ZrS₂/HfS₂ vdW heterojunction by r2SCAN+rVV10 -> interlayer adhesion energy 13.7 meV Å⁻², interfacial distance 3.30 Å, interface dipole 0.0243 eV
SiH/HfS₂ vdW heterojunction by r2SCAN+rVV10 -> interlayer adhesion energy 8.68 meV Å⁻², interfacial distance 2.68 Å, interface dipole -0.0200 eV
ZrS₂/PtSSe vdW heterojunction by r2SCAN+rVV10 -> interlayer adhesion energy 14.6 meV Å⁻², interfacial distance 3.37 Å, interface dipole 0.119 eV
CdI2 on SnS2 by r2SCAN+rVV10 -> interlayer adhesion energy 10.5 meV Å⁻², interfacial distance 3.60 Å, interface dipole -0.0515 eV